First-principles data

When a Zn atom (bonded to 4 O at 1.95 to 2.08 Å) in non-crystalline In–Ga–Zn oxide with [In]:[Ga]:[Zn] = 1:1:4 (defect-free, quenched sample 1) is calculated with r2SCAN (remark: such values missed their lab check; a learned potential made the glass), the zinc-67 quadrupolar coupling C_Q is 19.6 MHz and the η (EFG) is 0.85. We ran r²SCAN with semicore states on a Zn atom (bonded to 5 O at 1.92 to 2.29 Å) in amorphous ternary oxide containing indium and zinc in a mole ratio of 1 to 1 (defect-free, quenched sample 2) (remark: such values missed their lab check; a learned potential made the glass; the sign means little, as η is near 1) and found that its zinc-67 quadrupolar coupling C_Q is 16.7 MHz. We ran r²SCAN with semicore states on a Zn atom (bonded to 5 O at 1.97 to 2.24 Å) in amorphous InGaZnO₄ (a-InGaZnO₄) (defect-free, quenched sample 6) (remark: such values missed their lab check; a learned potential made the glass) and found that its zinc-67 quadrupolar coupling C_Q is 22.9 MHz. We ran LAK on r²SCAN geometries on a Zn atom (bonded to 4 O; 3.14 Å from the defect) at interstitial H (charge -1; as a hydroxyl; nearest metals Ga at 2.4 Å, Ga at 2.5 Å, In at 2.6 Å, Zn at 3.0 Å and In at 3.1 Å) in non-crystalline In–Ga–Zn oxide with [In]:[Ga]:[Zn] = 5:1:3 (remark: such values missed their lab check; a learned potential made the glass; it may ionize in a larger cell; metals trap two of the electrons, and in HSE06 such forms are almost never as stable as charge +1; includes a lasting rearrangement of the glass) and found that its zinc-67 quadrupolar coupling C_Q is 12.1 MHz. When a Zn atom (bonded to 5 O; to 4 O without the defect; 3.50 Å from the defect) at an O vacancy (charge 0; the missing O was bonded to 4 In; nearest metals In at 1.9 Å, In at 2.2 Å, In at 2.6 Å, In at 2.7 Å and Zn at 3.2 Å) in non-crystalline In–Ga–Zn oxide with [In]:[Ga]:[Zn] = 2:1:1 is calculated with r2SCAN (remark: such values missed their lab check; a learned potential made the glass; the sign means little, as η is near 1), the zinc-67 quadrupolar coupling C_Q is -26.0 MHz and the η (EFG) is 0.90. When a Zn atom (bonded to 4 O; 3.08 Å from the defect) at an O vacancy holding one H (charge +1; as H on metal; the missing O was bonded to 1 In and 3 Zn; nearest metals Zn at 1.9 Å, Zn at 2.0 Å, In at 2.3 Å, Zn at 2.4 Å and Zn at 3.1 Å) in amorphous In-Zn oxide (In:Zn = 1:3) is calculated with r2SCAN (remark: such values missed their lab check; a learned potential made the glass), the zinc-67 quadrupolar coupling C_Q is 11.7 MHz and the η (EFG) is 0.87. We ran LAK on r²SCAN geometries on a Zn atom (bonded to 4 O; 3.96 Å from the defect) at interstitial H (charge -1; as H on metal; nearest metals Zn at 1.6 Å, Zn at 1.8 Å, Zn at 2.8 Å, Zn at 3.2 Å and Ga at 3.3 Å) in amorphous ternary oxide containing gallium and zinc in a mole ratio of 1 to 2 (remark: such values missed their lab check; a learned potential made the glass; usually not the lowest form at this charge; includes a lasting rearrangement of the glass) and found that its zinc-67 quadrupolar coupling C_Q is 15.9 MHz. When a Zn atom (bonded to 4 O; 3.37 Å from the defect) at an O vacancy (charge +2; the missing O was bonded to 2 In and 1 Zn; nearest metals In at 2.1 Å, In at 2.4 Å, Zn at 2.7 Å, Ga at 3.1 Å and Zn at 3.4 Å) in non-crystalline In–Ga–Zn oxide with [In]:[Ga]:[Zn] = 2:1:2 is calculated with r2SCAN (remark: such values missed their lab check; a learned potential made the glass), the zinc-67 quadrupolar coupling C_Q is -14.0 MHz and the η (EFG) is 0.63. We ran LAK on r²SCAN geometries on a Zn atom (bonded to 4 O; 3.45 Å from the defect) at an O vacancy holding one H (charge +1; as H on metal; the missing O was bonded to 2 In and 1 Ga; nearest metals Ga at 1.8 Å, In at 2.2 Å, In at 2.4 Å, Ga at 3.4 Å and Zn at 3.5 Å) in amorphous In-Ga-Zn oxide (In:Ga:Zn = 3:1:2) (remark: such values missed their lab check; a learned potential made the glass) and found that its zinc-67 quadrupolar coupling C_Q is 10.9 MHz. When a Zn atom (neighbours O at 1.90, 1.91 and 1.95 Å; H at 1.69 Å; nearest metal Zn at 2.96 Å; 1.69 Å from the defect) at an O vacancy holding one H (charge +1; as H on metal; the missing O was bonded to 2 In and 2 Zn; nearest metals Zn at 1.9 Å, In at 2.0 Å, In at 2.2 Å, Zn at 2.4 Å and Zn at 3.0 Å) in non-crystalline In–Ga–Zn oxide with [In]:[Ga]:[Zn] = 5:1:6 is calculated with r2SCAN (remark: such values missed their lab check; a learned potential made the glass), the zinc-67 quadrupolar coupling C_Q is 17.1 MHz and the η (EFG) is 0.62. When a Zn atom (bonded to 4 O and 1 H; to 5 O without the defect; 2.05 Å from the defect) at an O vacancy holding one H (charge +1; as H on metal; the missing O was bonded to 2 Ga and 2 Zn; nearest metals Ga at 1.8 Å, Ga at 2.3 Å, Zn at 2.3 Å, Zn at 2.5 Å and Zn at 3.2 Å) in non-crystalline In–Ga–Zn oxide with [In]:[Ga]:[Zn] = 1:3:6 is calculated with HSE06 on r²SCAN geometries (remark: such values missed their lab check; a learned potential made the glass), the zinc-67 quadrupolar coupling C_Q is -23.4 MHz. We ran r2SCAN on a Zn atom (neighbours O at 1.90, 1.91, 1.91 and 2.35 Å; nearest metal Ga at 2.87 Å; 2.34 Å from the defect) at interstitial H (charge +1; as a hydroxyl; nearest metals Zn at 2.3 Å, Zn at 2.4 Å, Zn at 2.5 Å, Zn at 2.8 Å and Zn at 3.2 Å) in amorphous Ga-Zn oxide (Ga:Zn = 1:1) (remark: such values missed their lab check; a learned potential made the glass) and found that its zinc-67 quadrupolar coupling C_Q is 42.0 MHz and its η (EFG) is 0.22.